According to r2SCAN+U+rVV10, the (011) surface of FeWCl6 [Pmma] has a VBM depth below vacuum of 7.0 eV.